First-principles data

Mo5V4(110) slab (I4/mmm), 12.9 Å slab by GGA-PBEsol -> WF 4.69 eV
trinickel carbide(11-20) slab (P6322), 11.3 Å slab by HSE -> WF 4.61 eV